DFT results

PBEsol gives BeZn4SSe4 (space group R3m, No. 160) a ΔEf of -0.70 eV/atom.

HSE06 gives NbRuBi (space group F-43m, No. 216) a ΔEf of -0.28 eV/atom.

PET-OMat-S (machine-learned potential) predicts that AgCu2Al (space group I-4m2, No. 119) has a ΔEf of -0.09 eV/atom.

PET-OMat-S (machine-learned potential) predicts that HfNbTi2C4 (space group P2/m) has a ΔEf of -0.82 eV/atom.

r2SCAN predicts that Tl2PbBr2I2 (space group C2/m, No. 12) has a ΔEf of -1.00 eV/atom.

MS1 predicts that TiMoSeTe3 (space group P3m1) (remark: doubtful: it includes the strain energy of another functional's geometry) has a ΔEf of -0.49 eV/atom.

r2SCAN+D4 predicts that Ga2Al2N3Sb (space group Cmm2) (remark: doubtful: it includes the strain energy of another functional's geometry) has a ΔEf of -0.38 eV/atom.

PBEsol predicts that Li2ScO6Cl (space group R-3, No. 148) has a ΔEf of -1.23 eV/atom.

PBEsol predicts that Ti2Nb3N5 (space group P-6m2, No. 187) has a ΔEf of -1.43 eV/atom.

rSCAN predicts that Ti2PtPdIn2 (space group P-6m2) has a ΔEf of -0.57 eV/atom.

LDA gives MoRh2Cu (space group I4/mmm, No. 139) a ΔEf of -0.13 eV/atom.

PBEsol gives AuGaSn (space group F-43m, No. 216) a ΔEf of -0.18 eV/atom.

TM gives NaVTe3 (space group C2221) a ΔEf of -0.41 eV/atom.

r2SCAN gives Y6Ag3AuIn2 (space group I4mm) a ΔEf of -0.55 eV/atom.

r2SCAN+SOC gives W4CuAl3 (space group P3m1, No. 156) a ΔEf of 0.19 eV/atom.

In the lab, Ag0.5Au0.5 (alloy, Fm-3m) shows a formation enthalpy of -0.0412 eV/atom (solid solution). PBEsol gives AuAg (space group P4/nmm, No. 129) a ΔEf of -0.03 eV/atom.

r2SCAN+D3(BJ) predicts that SrLaSi4 (space group I-4m2, No. 119) (remark: doubtful: it includes the strain energy of another functional's geometry) has a ΔEf of -0.60 eV/atom.

SG4 gives TiV2C2 (space group R-3m, No. 166) a ΔEf of -0.69 eV/atom.

MS1 predicts that RbClF2 (space group R-3m) has a ΔEf of -1.73 eV/atom.

WC gives PtTeO4 (space group I-4, No. 82) (remark: doubtful: it includes the strain energy of another functional's geometry) a ΔEf of -0.41 eV/atom.

r2SCAN+rVV10 gives ZnSb2 (space group Pna2_1, No. 33) a ΔEf of -0.04 eV/atom.

PBEsol gives MoPdGe (space group P-62m, No. 189) a ΔEf of -0.17 eV/atom.

LDA gives YAg2Zn2 (space group I4/mmm, No. 139) a ΔEf of -0.24 eV/atom.

AM05 gives Y2IrIn (space group P4/mmm, No. 123) a ΔEf of -0.65 eV/atom.

HSE06 predicts that WCu3Al4 (space group Cmmm) has a ΔEf of -0.14 eV/atom.

r2SCAN gives ordered Hg0.5Zn0.5S (space group Pmc2_1, No. 26) a ΔEf of -0.60 eV/atom.

r2SCAN+D3(BJ) predicts that TiSiC2 (space group R3m, No. 160) has a ΔEf of -0.28 eV/atom.

PBEsol predicts that CaZnSi2N4 (space group I-4, No. 82) has a ΔEf of -1.09 eV/atom.

PET-OMAD-S (machine-learned potential) predicts that In2BiSbS4 (space group P2/m, No. 10) has a ΔEf of -0.34 eV/atom.

HSE06 gives Ga3AlP2As2 (space group Fmm2, No. 42) a ΔEf of -0.53 eV/atom.

r2SCAN+SOC gives VTa2NbC4 (space group Cmmm) (remark: doubtful: it includes the strain energy of another functional's geometry) a ΔEf of -0.67 eV/atom.

LDA predicts that Sr2Cd2SiGe (space group P4mm) has a ΔEf of -0.51 eV/atom.